Calculated properties

1. amorphous ternary oxide containing indium and gallium in a mole ratio of 1 to 1, O atom (bonded to 1 In and 2 Ga; 2.91 Å from the defect) at an O vacancy holding one H (charge +1; as H on metal; the missing O was bonded to 2 In and 2 Ga; nearest metals Ga at 1.6 Å, In at 2.2 Å, In at 2.3 Å, Ga at 2.6 Å and Ga at 3.6 Å): r2SCAN (remark: not checked against measurements; a learned potential made the glass; without the cell's charged background, about 0.2 eV higher per unit of positive charge; with the core hole its sign may differ) initial-state oxygen 1s core-electron binding energy minus its mean value in the film without defects 0.41 eV, O 1s BE shift (initial state only, same atom, defective minus pristine) -0.14 eV
2. monolayer SnS in the SnS-type structure, at +1% biaxial strain, in a form that is relaxed from a start with the two planes slid opposite ways, and the metals close together between the chalcogens, on the polar form's lattice: r2SCAN (remark: not checked against measurements) energy relative to the polar phase 293.07 meV per 4-atom cell
3. orthorhombic hafnium oxide (HfO$_2$) in Pca2$_1$, No. 29, vacancy-Ti pair (VO–TiHf), charge -2, spin 1, on the O site with 4 Hf at a mean 2.18 Å, about C1 symmetry, nucleus: O with 3 Hf at 2.02 to 2.15 Å, 3.5 Å from the atom with the most spin: DD-PBE0 on HSE06 geometries (remark: the electron may be partly the host's own) isotropic ¹⁷O HFCC -3.13 MHz, uniaxial hyperfine constant b of the oxygen-17 nucleus (A∥ = a + 2b) -0.93 MHz, e²qQ/h for ¹⁷O 1.63 MHz, net unpaired spin inside the atomic Voronoi polyhedron 0.021 electrons
4. uncovered rutile TiO$_2$(110), reaction H2 → H* + H* (dissociative adsorption), surface cell area 1.15 nm²: r²SCAN+rVV10 (remark: sensitive to the slab's thickness) Bader charge of the reacting Ti atom at the transition state 2.31 e, Bader charge of the reacting O atom at the transition state -1.13 e
5. amorphous In-Ga oxide (In:Ga = 1:5), O atom (neighbours Ga at 1.85 Å (which has 4 O), Ga at 1.85 Å (4 O), Ga at 1.97 Å (5 O); 2.5 Å from the defect) at an O vacancy (charge 0; the missing O was bonded to 3 Ga; nearest metals Ga at 1.5 Å, Ga at 2.0 Å, Ga at 2.1 Å, In at 3.5 Å and Ga at 3.7 Å): r²SCAN with half a core hole (remark: such values missed their lab check; a learned potential made the glass) O K-edge XAS onset shift vs. the same atom in the defect-free structure -0.23 eV, O K-edge absorption centroid shift relative to the same atom without the defect -0.21 eV
6. F at an interstitial site in amorphous In-Ga-Zn oxide (In:Ga:Zn = 1:4:1 at. ratio), site where it relaxes to a fluoride ion in the -1 charge state, F coordinated to Ga (1.83 Å) and Zn (2.46 Å), Fermi level at the CBM, relative to ½F$_2$: HSE06 (relaxed in HSE06) (remark: a learned potential made the glass; not checked against measurements; one site in one model) formation energy of the defect in the -1 charge state -3.98 eV
7. bixbyite yttrium oxide, O-Ge pair ($\mathrm{O_{i}}$–$\mathrm{Ge_{Y}}$), charge 0, spin 1/2, on the Y site with 6 O at a mean 2.28 Å, about C1 symmetry, nucleus: O with 1 Ge at 1.81 Å and 3 Y at 2.33 to 2.44 Å, 4.92 Å from the atom with the most spin: HSE06 (remark: this charge is never the stable one) oxygen-17 hyperfine interaction tensor eigenvalue closest to zero -1.41 MHz, ¹⁷O A-tensor eigenvalue of intermediate magnitude -1.48 MHz, oxygen-17 hyperfine interaction tensor eigenvalue farthest from zero -9.28 MHz, core-polarisation term of the isotropic ¹⁷O HFCC 2.08 MHz
8. wurtzite AlN in P63mc, Ti on Al's site next to interstitial H, charge -1, spin 1/2, about Cs symmetry, nucleus: N with 3 Al at 1.85 to 1.86 Å and 1 Ti at 2.13 Å, 2.13 Å from the atom with the most spin: HSE06 p-projected spin magnetization within the atom's PAW sphere 0.003 electrons
9. near-interfacial V_O defect with one S atom added, a-HfO$_2$ on a-InGaZnO$_4$, a-HfO$_2$ side of interface 1, d = 0.0 Å: HSE06 (remark: one site in one model) net spin polarization N↑ − N↓ in charge state +2 0.00 μ_B, nearest-neighbor distance of the S atom, to O, charge state +2 1.658 angstrom, IAO charge on the sulfur atom (q = +2) 0.05 e
10. amorphous In-Ga-Zn oxide (In:Ga:Zn = 2:1:1), Ga atom (bonded to 4 O and 1 H; to 5 O without the defect; 1.70 Å from the defect) at an O vacancy holding two H (charge 0; as two H on metals; the missing O was bonded to 1 In, 2 Ga and 1 Zn; nearest metals Ga at 1.7 Å, Zn at 1.8 Å, In at 2.2 Å, Ga at 3.1 Å and In at 3.7 Å): HSE06 on r²SCAN geometries (remark: such values missed their lab check; a learned potential made the glass) gallium-71 quadrupolar coupling C_Q 34.7 MHz
11. SiO$_2$ on Si$_{0.75}$Ge$_{0.25}$(110) pseudomorphic to Si, Si atom (bonded to 2 O at 1.60 to 1.62 Å, 1 Cl at 2.03 Å and 1 Si at 2.32 Å; bonded to the added Cl; 1.3 Å into the amorphous SiO2 from the interface) at a Si dangling bond (backed by two O and one Si) with added Cl (charge 0; 1.8 Å into the amorphous SiO2 from the interface) in a stack: HSE06 ΔSCF (remark: atoms' shifts narrowly missed their lab check; one small model of the interface; the frozen core made Si's shifts 12% too large in test molecules) E$_B$(Si 2p, with defect) − E$_B$(Si 2p, same atom without defect) 0.64 eV
12. non-crystalline Si$_3$N$_4$ with areal densities of 4.3 fluorine atoms/nm² and 4.3 NH groups/nm², etch step (*N)3SiF + CH3F(g) → (*N)2SiF2 + *N(CH3) (CH3F breaking the Si-N back bond), at the Si atom initially bonded to one F (1.58 Å) and three N (1.73, 1.77, 1.80 Å), 1.80 Å bond cleaved, 1.16 nm² surface cell: transition-state theory on r²SCAN+rVV10 (remark: this method missed its lab check on barriers; a lower path may exist; a structure isn't fully relaxed; its edge-sharing tetrahedra may be unusually reactive; one patch of a glass that a learned potential made; one site of one small amorphous model; the surface is metastable, as it has a lower form) log10(r/s⁻¹) for barrier crossing per vacant site from the gas at 1 Torr and 25 °C -29.5, log10(r/s⁻¹) for barrier crossing per vacant site from the gas at 1 Torr and 250 °C -15.5, log10(r/s⁻¹) for barrier crossing per vacant site from the gas at 1 Torr and 600 °C -7.9, log₁₀ of the surface reaction rate constant k (s⁻¹) from the adsorbed state at 25 °C -25.6, log₁₀ of the surface reaction rate constant k (s⁻¹) from the adsorbed state at 250 °C -9.2, log₁₀ of the surface reaction rate constant k (s⁻¹) from the adsorbed state at 600 °C -0.5
13. wurtzite Zn$_{0.67}$Mg$_{0.33}$O doped with In (4.17% of cation sites), charge-compensated by cation vacancies (2.08% of cation sites), zero external stress, random alloy modelled by one Zn$_{29}$Mg$_{16}$In$_2$O$_{48}$ SQS: r²SCAN+rVV10 (remark: not checked against measurements; functionals disagree widely) electromechanical coupling coefficient k_t² 19.4 %
14. amorphous In-Ga-Zn oxide (In:Ga:Zn = 10:1:1), O atom (neighbours Ga at 1.87 Å (which has 4 O), Ga at 1.88 Å (4 O), In at 2.07 Å (4 O)), defect-free, quenched sample 6, 1 eV broadening, energy scale calibrated to ZnO's measured peak: r²SCAN with a full core hole (remark: not checked against measurements; a learned potential made the glass) O K-edge XANES peak height (absolute cross section, peak 1 of 3) 1.05 Mb, oxygen K-edge photoabsorption cross section at peak 2 of 3 0.90 Mb, absolute height of the 3rd of 3 oxygen K-edge absorption peaks 0.38 Mb
15. gaseous WOCl4(py)⁻, doublet, anion of: tetrachlorooxo(pyridine)tungsten: ωB97X-D3(BJ) zero-point vibrational energy 2.717 eV
16. a-InGaZnO$_4$ (6.9 OH/nm²), N atom (in C6H19N3OTa; bonded to 2 C and Ta, and to Ga of the surface) of the adsorbed product of the step O-Ta(NMe2)4* + H2O → O-Ta(NMe2)3(OH)* + HNMe2 (earlier: Ta(NMe2)5 binds at O-H and loses NMe2 as HNMe2), surface coverage 0.86 nm⁻²: HSE06 ΔSCF on r²SCAN+rVV10 geometries (remark: its lab check passed, but had no case like this; one small patch, and a learned potential made the glass; the surface is metastable, as it has a lower form; the product may have lower forms) N 1s core-level binding energy (CLBE, from the surface's pre-adsorption vacuum level, aligned to one measured peak) 403.32 eV
17. a (100) superlattice of rutile TiO2 and SnO2, 7 and 1 cation planes in turn, stress-free, space group P2/m: r²SCAN+rVV10 (remark: not checked against measurements; the rutile cell can't hold a distortion that may lower it) average distance from Ti to its bonded neighbors 1.959 angstrom, shortest Ti–ligand distance 1.947 angstrom, effective coordination number (ECN) of titanium 6, Δr$_{max}$(Ti) from the ideal site 0.10 angstrom, average distance from Sn to its bonded neighbors 2.035 angstrom, shortest Sn–ligand distance 2.019 angstrom
18. polar o-ZrO$_2$ co-doped on the cation sublattice with Mg (6.25%) and Mo (6.25%), cell relaxed to zero stress, single Zr$_{28}$Mg$_2$Mo$_2$O$_{64}$ SQS, all units switched together via the tetragonal structure: LDA (remark: the same calculation in r2SCAN+rVV10 missed its lab check; real films switch at far lower fields) E$_c$,int from the path's maximum slope, forward direction 7.4 MV/cm, intrinsic coercive field from max. dE/dP along the path, backward switching 8.5 MV/cm
19. gas-phase ligand exchange Cp2WH2 + SiCl$_4$ → Cp2W(H)Cl + SiHCl$_3$: ωB97M-V//ωB97X-D3(BJ) (remark: not checked against measurements) H(TS) − H(separated reactants) at 298 K on the singlet (S = 0) surface 147.3 kJ mol⁻¹
20. zinc-blende Si$_{0.5}$Ge$_{0.5}$, interstitial Mn atom ($\mathrm{Mn_{i}}$), an ordered alloy, charge +1, spin 2, about C3v symmetry, nucleus: Ge with 4 Si at 2.40 Å, 4.8 Å from the atom with the most spin: HSE06 net unpaired spin inside the atomic Voronoi polyhedron 0.002 electrons, s-orbital spin population in the atom's PAW sphere -0.003 electrons, d contribution to the site's PAW-sphere spin magnetisation 0.001 electrons
21. short-circuited Mo(110)/Hf$_{0.5}$Zr$_{0.5}$O$_2$(001)/Mo(110) capacitor with a polar Pca2_1 film, 8 cation planes thick, ordered alloy, bcc Mo strained to fit the film, single domain, polarization counted from cubic fluorite, with Ge in place of all the outermost cations at its top interface, at the bottom electrode: r²SCAN+rVV10 (remark: this method missed its lab check; an interface reacted; includes any change in the interface's bonding) electron barrier with polarization pointing away from the electrode minus that with it pointing toward the electrode 0.05 eV, eff. screening length 0.005 angstrom
22. diamond (carbon), Al-vacancy complex (VC–AlC), charge 0, spin 1/2, about Cs symmetry, nucleus: Al with 6 C at 1.98 to 2.06 Å, part of the defect, 2.06 Å from the atom with the most spin: PBEsol on HSE06 geometries ²⁷Al quadrupolar coupling constant 1.67 MHz, net unpaired spin inside the atomic Voronoi polyhedron 0.033 electrons
23. gaseous CrO2(OiPr)2, name: diisopropoxodioxochromium: PBE0-D3(BJ)//ωB97X-D3(BJ) (remark: not checked against measurements; the double hybrid and the other functionals disagree) vertical ionisation energy (VIE) 9.86 eV, EA (vertical) 1.78 eV, adiabatic electron affinity (AEA) 2.62 eV, anion vertical electron detachment energy (VEDE) 3.41 eV
24. metathesis reaction TaH$_2$Br$_3$ + BH$_3$ → TaH$_3$Br$_2$ + BH$_2$Br in the gas phase: ωB97M-V//ωB97X-D3(BJ) (remark: not checked against measurements) ΔH$_{rxn}$ at 298 K 58.6 kJ mol⁻¹, reaction free energy ΔG at 100 °C and 1 bar 47.9 kJ mol⁻¹, reaction free energy ΔG at 200 °C and 1 bar 44.5 kJ mol⁻¹, reaction free energy ΔG at 300 °C and 1 bar 40.9 kJ mol⁻¹, reaction free energy ΔG at 400 °C and 1 bar 37.3 kJ mol⁻¹